First-principles data

1. gas-phase dissociative electron attachment e⁻ + SiH2(SMe) → SiH2 + SMe⁻: B2GP-PLYP-D3(BJ)//ωB97X-D3(BJ) (remark: not checked against measurements) 0 K thermochemical threshold energy 1.04 eV
2. gas-phase reaction Ir(EtCp)(cod) + H2O → Ir(OH)(cod) + EtCpH, cod: 1,5-cyclooctadiene: PBE0-D3(BJ) (remark: not checked against measurements; the saddle lies below the separated products; the barrier from the reactants' complex may be much higher) Δ‡H (one step, 298 K, from separated reactants) 115.3 kJ mol⁻¹, activation entropy ΔS‡ at 298 K and 1 bar, elementary step, referenced to the isolated reactants -156 J/(mol K)
3. freestanding (001)-oriented Hf0.5Zr0.5O2 thin film 6 cation layers thick, cut from the ferroelectric orthorhombic Pca2_1 phase, polar axis: c, cation order: alternating Hf/Zr planes, cell: 1×2 (53 Å²), positive face: 1 F⁻ added per cell, negative face: 1 O replaced with F per cell: r²SCAN on r²SCAN+rVV10 geometries (remark: not checked against measurements) energy of the parent bulk crystal relative to the bulk monoclinic (P21/c) phase 55.3 meV per cation, vacuum-level shift on going from the negatively to the positively polarised face -0.10 eV
4. Ge(100)-(2×1), with one H on each dimer atom, band of the symmetric Hf-N stretch of N bonded to two C and Hf (mixed with the rock of CH3 bonded to N; one mode per cell) at the reacting site after the step Ge-H* + Hf(NMe2)4 → Ge-Hf(NMe2)3* + HNMe2, 1.3 nm² cell: r²SCAN+rVV10 (remark: the product may have lower forms) average length of the stretching bonds 2.004 Å, interatomic force constant along the bond axis, from the Cartesian Hessian 20.5 eV/Å², proportion of the band due to the named motion 46 %
5. dissociation of adsorbed TiNI into adsorbed TiI and adsorbed N on the N/Ti-terminated (100) surface of TiN: harmonic transition-state theory on rev-vdW-DF2 (remark: this method missed its lab check on barriers) log10 of the forward rate constant in s⁻¹ at 200 °C -20.7, log10 of the forward rate constant in s⁻¹ at 300 °C -14.9, log10 of the forward rate constant in s⁻¹ at 400 °C -10.9, log10 of the reverse rate constant in s⁻¹ at 300 °C, per site at unit coverages 11.0
6. the aqueous cleavage of the In-P bond of InCl2(H2O)-PH2 (a cluster model of InP) by OH⁻, 3 further explicit waters, etchant at 1 mol/L, hydrolysis: r²SCAN-D4/SMD//B3LYP-D4 (remark: this method missed its lab check; includes the metal's uptake of water; the metal may hold too few waters) free energy of the pre-reaction complex with respect to the isolated reactants at 25 °C -40.9 kJ mol⁻¹, Gibbs energy of the first transition state relative to the separated reactants (3 H transfers, 25 °C) 41.9 kJ/mol, ΔG(intermediate) vs. separated reactants (bond intact, no new ligand on the metal except H2O, 25 °C) -10.1 kJ mol⁻¹, free energy of the second transition state (In–P bond breaking) relative to the isolated reactants at 25 °C -0.9 kJ mol⁻¹, ΔG of the product complex vs. separated reactants (25 °C) -7.5 kJ mol⁻¹
7. InGaZnO4 (space group R3m) doped with 3.1×10²¹ cm⁻³ Ge on 25% of the Ga sites, periodically doped crystal, Ga and Zn segregated by layer, neutral dopants, cell held at the pristine r2SCAN size and shape, no spin-orbit interaction: HSE06 on r²SCAN geometries (remark: not checked against measurements) dopant scattering strength for electrons 2.69 eV from the band edge at scattering vector 1.12 Å⁻¹, as rms matrix element times cell volume 65 eV Å³
8. a-Ga2O3, Ga atom (bonded to 4 O; 3.30 Å from the defect) at an O vacancy (charge 0; the missing O was bonded to 3 Ga; nearest metals Ga at 1.5 Å, Ga at 1.6 Å, Ga at 2.5 Å, Ga at 3.3 Å and Ga at 3.3 Å): LAK on r²SCAN geometries (remark: such values missed their lab check; a learned potential made the glass; the sign means little, as η is near 1) C_Q(⁷¹Ga) 10.7 MHz